Relaxed structures from a DFT study of these cases:
- C on O's site with added H near the interface of amorphous HfO2 on amorphous In3GaZn2O8
- C on O's site near the interface of amorphous HfO2 on amorphous In3GaZn2O8

They can include metastable forms and reference structures, such as a clean host or a free molecule. Learned potentials proposed many of the starting structures, and made any amorphous part.

A periodic cell (CGa10HHf40In30O159Zn20, charge +2, net moment 1 μB), relaxed in r2SCAN:
261
Lattice="11 0 0 0 11 0 0 0 26.6804" pbc="T T T"
O 5.158 3.27 0.016
In 1.71 9.254 0.183
O 4.29 5.8 0.326
O 5.037 10.96 0.468
Ga 0.795 4.068 0.701
O 3.437 8.271 0.719
In 9.569 1.842 0.891
O 10.475 5.385 0.884
O 0.43 7.739 1.085
Zn 4.899 1.737 1.189
O 6.967 5.374 1.366
Zn 6.874 7.43 1.428
O 7.332 9.655 1.468
O 8.846 7.346 1.616
In 9.523 9.407 1.736
O 0.508 2.601 1.837
O 0.601 10.205 1.772
In 4.806 9.496 1.948
In 1.79 0.944 1.978
Zn 5.692 4.071 1.962
O 1.899 4.947 2.024
In 3.606 6.499 2.12
Zn 7.147 0.444 2.227
In 8.807 5.22 2.276
Ga 0.686 6.378 2.342
O 9.174 0.407 2.387
O 6.402 2.273 2.386
O 3.493 2.034 2.606
O 9.081 3.18 2.716
O 5.329 7.598 2.751
O 3.037 10.356 2.882
Zn 3.018 3.766 3.315
O 4.597 4.942 3.338
O 2.043 7.251 3.291
In 1.399 9.175 3.468
O 5.668 10.732 3.516
O 10.498 5.785 3.627
Zn 7.582 2.502 3.875
In 10.922 3.456 3.875
O 10.176 9.095 3.852
Zn 4.03 0.667 4.033
O 0.653 1.276 4.078
O 7.897 5.549 4.228
In 9.893 0.188 4.387
In 9.18 7.32 4.531
In 5.78 6.44 4.569
O 7.24 8.02 4.747
O 7.944 0.692 4.814
O 1.86 3.622 4.924
In 6.631 9.874 5.159
O 1.727 9.238 5.48
O 7.082 3.114 5.649
O 3.794 6.733 5.57
O 9.842 3.59 5.659
O 3.396 0.918 5.856
Ga 8.127 4.633 5.863
In 1.464 1.559 5.983
Ga 3.219 8.364 6.114
In 2.599 5.136 6.221
O 4.71 9.484 6.18
O 10.655 0.156 6.415
O 6.326 5.502 6.369
O 9.817 7.782 6.453
Zn 0.066 9.191 6.492
In 7.705 1.417 6.816
Zn 5.531 3.593 6.876
O 7.427 10.333 7.049
Ga 4.548 0.114 7.083
O 5.646 1.598 7.309
H 2.168 10.121 7.449
O 3.839 4.2 7.544
O 8.81 5.222 7.521
O 1.009 5.385 7.477
In 10.567 3.892 7.682
O 2.313 8.104 7.814
Ga 9.177 6.981 7.935
O 0.971 2.111 7.969
O 9.071 2.265 8.128
Zn 6.326 6.119 8.143
C 1.929 9.408 8.256
In 10.386 0.542 8.505
O 0.543 9.497 8.481
O 7.585 7.551 8.741
O 6.319 4.052 8.848
Zn 1.415 6.614 8.933
O 4.802 10.573 8.869
In 7.146 9.745 8.974
Zn 5.524 1.468 9.341
O 10.451 6.987 9.316
Zn 2.075 2.158 9.53
In 4.314 4.503 9.587
O 9.261 9.971 9.629
O 7.27 0.862 9.696
In 8.065 3.436 9.718
O 10.1 4.224 9.823
O 5.247 6.488 9.805
O 4.019 2.45 9.912
In 3.034 9.945 9.939
O 2.634 5.743 10.235
Ga 10.556 8.732 10.303
O 10.525 1.175 10.492
O 2.337 0.614 10.841
Ga 9.809 5.9 10.814
O 1.371 8.168 10.804
In 7.033 7.087 10.934
O 6.552 9.128 10.9
In 8.629 0.529 11.237
O 1.66 3.057 11.232
O 8.022 5.264 11.165
In 3.791 7.208 11.234
O 9.169 7.682 11.35
In 10.608 3.029 11.619
O 8.482 2.658 11.687
O 3.84 9.234 11.7
Zn 0.784 0.391 11.934
In 3.654 1.986 12
Ga 5.48 10.125 11.962
O 4.079 4.157 12.054
In 2.032 4.866 12.139
O 10.759 9.739 12.15
O 10.872 5.26 12.211
O 5.5 0.942 12.305
O 5.483 6.799 12.552
Zn 8.062 4.174 12.896
In 1.28 8.369 12.893
O 7.91 10.607 12.933
O 10.82 1.544 13.184
O 2.654 6.67 13.152
In 9.114 8.803 13.157
Ga 5.047 5.126 13.258
O 2.655 1.022 13.587
O 6.405 4.048 13.781
O 5.33 9.869 13.838
O 10.686 7.495 13.927
O 1.272 3.965 13.973
O 7.75 7.636 14.081
Zn 5.914 7.976 14.115
Hf 6.436 0.522 14.337
O 9.214 4.521 14.412
Hf 10.954 5.568 14.418
Zn 3.409 10.408 14.391
Hf 1.246 2.075 14.714
O 2.287 8.788 14.691
Zn 9.893 0.731 14.796
O 4.345 5.33 14.978
O 5.161 1.952 15.115
O 8.17 0.411 15.378
Hf 3.154 7.01 15.389
O 0.58 10.953 15.38
Zn 8.307 6.717 15.622
O 10.511 2.437 15.71
O 4.902 8 15.731
Hf 5.817 3.913 15.782
O 1.49 5.942 15.832
O 2.497 2.408 16.255
O 7.482 2.766 16.32
O 9.991 5.93 16.27
O 3.173 10.723 16.324
O 5.947 10.844 16.251
O 6.939 5.462 16.389
Hf 9.253 3.834 16.456
Hf 1.405 9.74 16.715
Hf 4.358 1.236 16.908
O 7.645 7.974 17.046
Hf 7.798 0.905 17.341
O 2.528 7.851 17.292
Hf 5.826 8.973 17.257
O 4.697 3.431 17.368
O 10.82 8.3 17.367
O 0.144 4.132 17.611
O 9.5 10.697 17.649
Hf 0.656 6.428 17.683
Hf 2.015 3.336 17.942
O 9.241 2.102 18.221
O 8.606 4.646 18.212
Hf 9.061 8.818 18.335
O 5.969 1.308 18.359
Hf 7.071 6.037 18.366
O 5.325 7.424 18.458
O 4.505 9.944 18.548
O 7.249 10.049 18.548
O 1.312 10.68 18.485
O 3.373 1.912 18.701
O 2.2 5.207 18.719
O 0.899 2.138 19.125
Hf 10.493 0.576 19.234
Hf 10.042 3.693 19.441
O 5.974 4.859 19.383
Hf 3.611 8.173 19.401
Hf 5.245 3.036 19.475
O 10.675 5.89 19.499
O 8.355 7.203 19.479
O 1.487 7.731 19.727
O 10.014 9.503 19.992
Hf 2.512 0.69 20.111
Hf 5.913 10.744 20.067
O 6.832 2.478 20.522
Hf 1.524 5.791 20.648
O 4.524 1.069 20.749
O 9.822 1.948 20.683
O 8.712 4.521 20.73
O 3.616 6.614 20.683
O 2.724 9.716 20.74
O 5.098 9.071 20.929
O 0.64 0.192 21.003
O 0.485 4.001 21.021
Hf 9.288 6.363 21.145
O 4.265 3.717 21.152
Hf 0.705 9.083 21.191
O 7.359 10.72 21.387
O 2.293 1.943 21.722
O 0.099 6.982 21.876
Hf 7.481 3.526 22.009
Hf 0.305 2.149 22.074
O 8.005 7.623 22.066
Hf 4.378 5.506 22.242
O 6.388 5.233 22.376
O 2.242 5.623 22.538
Hf 3.897 9.141 22.595
Hf 8.212 9.536 22.63
Hf 4.142 2.173 22.664
O 1.956 8.554 22.811
O 10.225 9.4 22.77
O 4.157 0.042 23.11
O 8.819 5.384 23.078
O 8.916 2.617 23.238
O 6.184 2.38 23.253
O 4.812 7.388 23.287
O 4.044 4.059 23.649
O 0.609 0.677 23.703
O 0.44 3.266 23.788
Hf 7.211 6.626 23.78
Hf 1.329 6.863 23.816
O 7.26 8.679 24.23
O 8.617 10.921 24.204
Hf 9.721 4.196 24.503
Hf 7.539 1.679 24.629
O 3.229 1.863 24.577
Hf 10.494 10.261 24.664
O 6.108 0.201 24.883
O 10.893 5.916 24.885
O 3.679 9.202 24.858
O 5.713 5.786 24.987
O 2.778 6.295 25.039
Hf 4.098 0.121 25.243
O 0.544 8.499 25.211
Hf 1.163 1.901 25.251
O 8.011 3.498 25.444
O 8.358 6.29 25.491
Hf 3.844 4.343 25.622
Hf 4.451 7.396 25.598
Hf 7.234 9.896 26.046
O 10.56 3.13 26.147
O 10.815 0.585 26.156
O 2.13 3.54 26.242
Zn 6.881 4.822 26.219
O 9.249 9.149 26.199
Hf 10.014 7.124 26.334
O 2.359 0.338 26.495
O 6.033 8.274 26.512
O 7.907 0.94 26.578

A periodic cell (CGa10HHf40In30O159Zn20, charge +1), relaxed in r2SCAN:
261
Lattice="11 0 0 0 11 0 0 0 26.6804" pbc="T T T"
O 7.9 0.993 0.013
O 4.334 5.766 0.323
In 1.694 9.277 0.251
O 5.044 0.001 0.527
Ga 0.861 4.121 0.742
O 3.456 8.315 0.73
Zn 5.05 1.902 0.934
In 9.634 1.866 0.945
O 10.505 5.414 0.896
O 0.373 7.82 1.127
O 6.969 5.359 1.421
O 7.484 9.643 1.445
Zn 6.888 7.514 1.473
O 8.844 7.363 1.608
In 9.643 9.421 1.804
O 0.529 2.671 1.904
O 0.733 10.235 1.922
In 1.857 1.008 2.023
O 1.934 5.073 2.025
In 4.698 9.592 2.039
In 3.644 6.547 2.092
Zn 7.254 0.42 2.172
O 3.518 2.265 2.17
In 8.847 5.308 2.309
Zn 5.911 4.144 2.41
Ga 0.722 6.489 2.406
O 9.256 0.45 2.501
O 6.304 2.264 2.53
O 9.047 3.235 2.74
O 5.341 7.707 2.768
O 3.109 10.599 3.138
Zn 3.148 3.814 3.339
O 2.108 7.401 3.264
O 4.623 5.12 3.421
O 5.822 10.732 3.464
Zn 4.657 1.247 3.604
O 10.497 5.896 3.65
In 1.53 9.302 3.747
Zn 7.715 2.39 3.946
In 10.884 3.492 3.915
O 10.239 9.111 3.896
O 0.688 1.379 4.2
O 7.862 5.676 4.24
In 9.951 0.176 4.574
In 5.741 6.615 4.65
In 9.164 7.421 4.63
O 4.125 2.557 4.849
O 1.775 3.934 4.837
O 7.959 0.692 4.941
O 7.2 8.144 4.939
In 6.49 10.005 5.311
In 2.267 1.922 5.53
O 9.75 3.763 5.638
O 7.061 3.062 5.666
O 3.81 6.909 5.686
Ga 7.967 4.67 5.846
O 1.697 9.029 5.784
In 2.572 5.335 6.232
O 6.196 5.432 6.316
O 4.519 9.816 6.285
Zn 5.2 3.36 6.384
O 9.864 7.75 6.542
Ga 3.279 8.445 6.539
O 10.299 10.856 6.572
Zn 0.15 9.131 6.93
H 1.714 10.853 6.935
In 7.597 1.425 6.974
O 7.316 10.358 7.179
C 2.232 0.736 7.296
O 5.453 1.541 7.348
O 3.724 4.119 7.416
Ga 4.174 0.2 7.515
O 8.631 5.276 7.536
O 0.994 5.402 7.544
In 10.415 4.054 7.638
Ga 9.054 7.03 7.965
O 1.304 1.526 8.097
O 9.165 2.305 8.07
Zn 6.382 5.885 8.147
O 2.831 8.026 8.301
In 10.341 0.486 8.539
O 7.451 7.527 8.748
O 6.309 3.951 8.87
O 0.502 9.664 8.868
Zn 1.434 6.666 9.007
In 6.954 9.688 9.039
O 4.755 10.465 9.194
O 10.365 6.976 9.294
Zn 5.486 1.489 9.421
In 4.28 4.41 9.42
O 7.302 1.106 9.629
Zn 2.06 1.991 9.723
In 2.544 9.627 9.669
O 9.024 9.968 9.722
In 8.041 3.341 9.753
O 10.078 4.194 9.81
O 5.254 6.332 9.806
O 3.969 2.43 9.99
O 2.626 5.551 10.238
Ga 10.46 8.755 10.259
O 10.445 1.173 10.51
O 1.328 7.953 10.732
O 2.346 0.347 10.825
Ga 9.792 5.875 10.801
In 6.991 7.038 10.937
O 6.477 9.086 11.005
In 3.78 7.079 11.122
In 8.534 0.505 11.229
O 8.014 5.227 11.164
O 9.113 7.64 11.346
O 1.617 2.889 11.36
O 3.586 9.07 11.556
In 10.552 2.989 11.667
O 8.45 2.635 11.759
Ga 5.132 10.057 11.77
Zn 0.754 0.346 11.893
In 3.641 1.917 12.063
O 10.799 9.642 12.073
O 5.465 0.839 12.211
O 4.015 4.034 12.209
In 2.021 4.765 12.157
O 10.858 5.202 12.192
O 5.436 6.74 12.538
In 1.335 8.296 12.814
Zn 8.038 4.192 12.904
O 8.004 10.618 13
In 9.134 8.766 13.13
O 10.793 1.455 13.19
O 2.626 6.575 13.172
Ga 4.992 5.095 13.296
O 2.621 0.959 13.613
O 5.204 9.811 13.708
O 6.398 4.068 13.806
O 10.703 7.466 13.88
O 1.201 3.902 13.994
Zn 5.876 7.977 14.041
O 7.728 7.676 14.1
Hf 6.389 0.4 14.27
O 9.204 4.522 14.416
Hf 10.956 5.553 14.411
Zn 3.365 10.341 14.41
Hf 1.184 2.005 14.726
O 2.247 8.737 14.676
Zn 9.81 0.675 14.755
O 4.335 5.303 15.032
O 5.199 1.904 15.081
O 8.096 0.388 15.405
Hf 3.139 6.978 15.385
O 0.51 10.908 15.395
Zn 8.291 6.703 15.605
O 10.442 2.382 15.711
O 4.894 7.973 15.699
Hf 5.827 3.88 15.786
O 1.48 5.902 15.839
O 2.469 2.369 16.241
O 5.86 10.748 16.183
O 9.989 5.925 16.265
O 3.115 10.7 16.332
O 7.484 2.765 16.37
O 6.955 5.43 16.392
Hf 9.249 3.831 16.455
Hf 1.36 9.711 16.723
Hf 4.344 1.195 16.869
O 7.647 7.934 17.063
Hf 5.821 8.925 17.233
Hf 7.8 0.901 17.347
O 4.67 3.384 17.349
O 2.505 7.823 17.291
O 10.8 8.272 17.385
O 0.138 4.103 17.603
Hf 0.646 6.399 17.679
O 9.498 10.679 17.669
Hf 2.019 3.309 17.93
O 8.622 4.635 18.225
O 5.953 1.264 18.324
O 9.232 2.074 18.265
Hf 7.079 6.013 18.366
O 5.311 7.381 18.442
Hf 9.047 8.802 18.354
O 4.503 9.903 18.531
O 7.237 10.025 18.528
O 1.287 10.658 18.498
O 3.364 1.869 18.682
O 2.189 5.18 18.718
O 0.894 2.126 19.133
Hf 10.483 0.561 19.257
O 5.973 4.814 19.352
Hf 3.607 8.151 19.39
Hf 5.243 2.994 19.459
Hf 10.052 3.679 19.455
O 10.679 5.873 19.509
O 8.345 7.185 19.5
O 1.493 7.721 19.741
O 10.009 9.488 20.012
Hf 2.506 0.672 20.108
Hf 5.907 10.706 20.052
O 6.835 2.442 20.51
O 4.525 1.043 20.734
O 9.829 1.946 20.723
O 8.72 4.508 20.743
Hf 1.53 5.783 20.653
O 3.627 6.575 20.653
O 2.727 9.707 20.738
O 5.094 9.041 20.915
O 0.641 0.182 21.021
O 0.497 3.995 21.037
O 4.282 3.692 21.139
Hf 9.295 6.356 21.162
Hf 0.708 9.075 21.204
O 7.351 10.682 21.38
O 2.304 1.927 21.722
O 0.104 6.991 21.883
Hf 7.492 3.489 22.005
Hf 0.326 2.145 22.098
O 8.037 7.638 22.09
Hf 4.402 5.5 22.218
O 6.415 5.213 22.374
O 2.26 5.651 22.54
Hf 3.912 9.137 22.598
Hf 4.155 2.157 22.661
Hf 8.216 9.553 22.669
O 1.967 8.569 22.821
O 10.227 9.421 22.805
O 4.2 0.037 23.115
O 8.853 5.388 23.092
O 6.19 2.373 23.261
O 8.891 2.627 23.294
O 4.819 7.375 23.264
O 4.027 4.063 23.615
O 0.604 0.693 23.737
O 0.452 3.267 23.807
Hf 7.247 6.613 23.792
Hf 1.353 6.88 23.837
O 7.263 8.675 24.248
O 8.602 10.948 24.275
Hf 9.745 4.208 24.539
O 3.224 1.845 24.563
Hf 7.504 1.741 24.713
Hf 10.501 10.268 24.701
O 3.74 9.195 24.841
O 10.918 5.93 24.9
O 6.123 0.218 24.952
O 5.743 5.802 24.982
O 2.808 6.318 25.047
O 0.586 8.517 25.232
Hf 4.114 0.112 25.258
Hf 1.187 1.907 25.284
O 8.081 3.53 25.525
O 8.375 6.302 25.5
Hf 3.881 4.336 25.584
Hf 4.494 7.398 25.596
Hf 7.284 9.887 26.065
O 10.838 0.58 26.217
O 10.624 3.14 26.184
O 9.294 9.158 26.197
O 5.368 3.177 26.26
O 2.181 3.545 26.267
Zn 6.813 4.766 26.286
Hf 10.016 7.129 26.349
O 2.373 0.313 26.489
O 6.053 8.297 26.528

A periodic cell (CGa10HHf40In30O159Zn20, charge +1), relaxed in r2SCAN:
261
Lattice="11 0 0 0 11 0 0 0 26.6804" pbc="T T T"
O 7.884 1 0.042
In 1.699 9.313 0.251
O 4.298 5.799 0.353
O 5.003 0.058 0.565
Ga 0.838 4.145 0.734
O 3.44 8.334 0.785
O 10.498 5.437 0.911
Zn 5.015 1.94 1.005
In 9.633 1.861 0.953
O 0.373 7.849 1.14
O 6.942 5.376 1.438
Zn 6.903 7.525 1.492
O 7.479 9.636 1.45
O 8.86 7.359 1.655
In 9.65 9.41 1.822
O 0.547 2.712 1.93
O 0.737 10.265 1.927
O 1.918 5.13 2.029
In 4.749 9.596 2.043
Zn 7.234 0.454 2.133
In 1.854 1.032 2.056
In 3.625 6.581 2.14
O 3.506 2.292 2.322
In 8.828 5.279 2.305
Zn 5.864 4.178 2.431
Ga 0.703 6.533 2.419
O 9.241 0.422 2.497
O 6.243 2.298 2.613
O 9.028 3.204 2.718
O 5.338 7.685 2.797
O 3.134 10.594 3.128
Zn 2.974 3.877 3.292
O 2.056 7.438 3.365
O 4.544 5.075 3.482
O 5.863 10.747 3.458
Zn 4.576 1.206 3.671
O 10.525 5.844 3.66
In 1.558 9.376 3.768
In 10.867 3.478 3.927
Zn 7.68 2.43 3.985
O 10.352 9.105 3.951
O 0.639 1.366 4.19
O 7.883 5.577 4.24
In 9.94 0.183 4.554
In 5.784 6.61 4.645
In 9.273 7.331 4.635
O 7.357 8.095 4.734
O 1.822 3.816 4.893
O 7.982 0.728 4.961
In 6.747 9.942 5.215
O 3.996 1.84 5.368
O 9.74 3.651 5.642
O 3.774 6.912 5.648
O 6.983 3.05 5.731
In 1.814 1.818 5.906
Ga 7.978 4.63 5.891
O 1.99 9.567 6.005
O 4.835 9.605 6.09
In 2.594 5.299 6.25
O 6.269 5.541 6.333
O 9.948 7.776 6.537
Ga 4.247 0.331 6.586
Zn 5.212 3.261 6.57
Ga 3.509 8.428 6.619
O 10.368 10.925 6.552
C 2.356 10.848 6.716
In 7.591 1.363 7.03
Zn 0.126 9.193 6.99
O 7.414 10.279 7.175
O 5.484 1.38 7.433
O 3.772 4.136 7.445
O 8.746 5.254 7.495
O 0.986 5.504 7.478
In 10.525 3.957 7.67
H 1.836 10.839 7.664
O 0.927 2.276 7.881
Ga 9.121 6.994 7.951
O 9.063 2.313 8.101
Zn 6.381 5.945 8.171
O 2.908 8.033 8.296
In 10.367 0.597 8.515
O 7.517 7.508 8.744
O 6.313 4.006 8.8
O 0.529 9.731 8.856
Zn 1.456 6.659 9.001
In 7.006 9.648 9.073
O 10.406 6.994 9.287
Zn 5.32 1.204 9.398
Zn 1.984 2.106 9.472
In 4.328 4.405 9.493
O 7.22 1.077 9.643
O 4.844 10.284 9.61
In 7.991 3.332 9.748
In 2.622 9.619 9.676
O 9.06 9.986 9.703
O 10.048 4.21 9.811
O 5.268 6.372 9.827
O 3.921 2.402 9.857
O 2.649 5.568 10.225
Ga 10.487 8.777 10.244
O 10.427 1.194 10.487
O 2.268 0.434 10.599
O 1.361 7.973 10.684
Ga 9.799 5.878 10.789
In 7.012 7.032 10.982
O 6.631 9.066 11.134
In 8.511 0.511 11.199
O 8.01 5.228 11.175
In 3.78 7.094 11.156
O 1.612 2.908 11.25
O 9.164 7.637 11.334
In 10.547 3.007 11.628
Ga 5.136 10.073 11.585
O 8.436 2.636 11.74
O 3.53 9.075 11.675
Zn 0.766 0.374 11.825
In 3.575 1.883 11.925
O 10.839 9.656 12.049
O 4.044 4.023 12.108
In 2.026 4.746 12.128
O 5.421 0.848 12.207
O 10.869 5.206 12.181
O 5.426 6.715 12.553
In 1.36 8.31 12.789
Zn 8.039 4.178 12.902
O 8.083 10.677 13.025
O 10.795 1.477 13.144
In 9.147 8.778 13.102
O 2.607 6.556 13.166
Ga 4.986 5.054 13.271
O 2.565 0.92 13.504
O 5.224 9.825 13.675
O 6.395 4.044 13.803
O 10.721 7.473 13.862
O 1.216 3.89 13.968
Zn 5.883 8.011 14
O 7.739 7.686 14.076
Hf 6.364 0.403 14.224
Zn 3.383 10.332 14.33
O 9.204 4.542 14.404
Hf 10.97 5.558 14.386
Zn 9.766 0.684 14.666
Hf 1.172 1.984 14.693
O 2.248 8.732 14.678
O 4.317 5.274 15.003
O 5.187 1.903 15.087
O 8.073 0.415 15.398
Hf 3.146 6.971 15.366
O 0.476 10.909 15.366
Zn 8.286 6.7 15.577
O 10.432 2.39 15.669
O 4.905 7.957 15.68
Hf 5.815 3.876 15.78
O 1.487 5.894 15.833
O 2.454 2.35 16.22
O 9.993 5.93 16.25
O 5.855 10.75 16.181
O 3.109 10.703 16.273
O 7.479 2.784 16.381
Hf 9.255 3.835 16.436
O 6.942 5.438 16.381
Hf 1.359 9.72 16.674
Hf 4.336 1.182 16.853
O 7.645 7.932 17.053
Hf 5.818 8.926 17.21
Hf 7.79 0.905 17.327
O 4.644 3.391 17.345
O 2.508 7.815 17.291
O 10.8 8.275 17.373
O 0.135 4.101 17.592
Hf 0.642 6.402 17.657
O 9.485 10.679 17.663
Hf 2.022 3.307 17.904
O 8.623 4.641 18.219
O 5.947 1.27 18.324
O 9.239 2.076 18.252
Hf 7.075 6.014 18.35
Hf 9.044 8.803 18.339
O 5.306 7.387 18.437
O 4.489 9.908 18.52
O 7.228 10.021 18.526
O 1.289 10.665 18.47
O 3.359 1.869 18.674
O 2.181 5.175 18.718
O 0.896 2.134 19.127
Hf 10.485 0.565 19.233
O 5.972 4.81 19.342
Hf 5.232 2.994 19.447
Hf 10.047 3.68 19.442
Hf 3.596 8.152 19.364
O 10.675 5.873 19.507
O 8.338 7.188 19.497
O 1.483 7.723 19.743
O 10.009 9.486 20.003
Hf 5.903 10.707 20.039
Hf 2.501 0.671 20.093
O 6.82 2.444 20.52
Hf 1.523 5.783 20.639
O 4.516 1.042 20.735
O 9.827 1.946 20.715
O 3.619 6.582 20.651
O 2.72 9.707 20.734
O 8.719 4.507 20.753
O 5.087 9.05 20.918
O 0.638 0.186 21.01
O 0.491 3.995 21.041
O 4.282 3.697 21.145
Hf 9.286 6.361 21.148
Hf 0.701 9.078 21.192
O 7.338 10.682 21.387
O 2.301 1.926 21.721
O 0.092 6.996 21.887
Hf 7.478 3.493 22.004
Hf 0.323 2.151 22.083
O 8.026 7.638 22.1
Hf 4.388 5.505 22.213
O 6.401 5.219 22.39
O 2.252 5.654 22.539
Hf 3.905 9.148 22.591
Hf 4.145 2.16 22.659
Hf 8.202 9.552 22.671
O 1.958 8.579 22.826
O 10.213 9.43 22.808
O 4.203 0.04 23.133
O 8.841 5.393 23.107
O 6.181 2.375 23.282
O 8.875 2.627 23.301
O 4.799 7.389 23.282
O 4.023 4.071 23.627
O 0.604 0.693 23.743
O 0.434 3.266 23.812
Hf 7.236 6.613 23.8
Hf 1.343 6.887 23.824
O 7.255 8.674 24.264
O 8.591 10.945 24.292
Hf 9.731 4.209 24.536
O 3.211 1.853 24.567
Hf 7.499 1.741 24.716
Hf 10.499 10.271 24.695
O 10.912 5.935 24.906
O 3.705 9.216 24.885
O 6.117 0.218 24.983
O 5.729 5.821 25.011
O 2.794 6.329 25.054
O 0.583 8.526 25.245
Hf 4.108 0.133 25.277
Hf 1.179 1.917 25.285
O 8.064 3.533 25.533
O 8.367 6.319 25.522
Hf 3.865 4.368 25.594
Hf 4.473 7.416 25.617
Hf 7.294 9.881 26.068
O 10.824 0.592 26.216
O 10.615 3.154 26.201
O 9.297 9.158 26.213
O 5.327 3.214 26.33
O 2.176 3.556 26.292
Zn 6.796 4.767 26.302
Hf 10.017 7.136 26.348
O 2.364 0.36 26.519
O 6.026 8.324 26.56
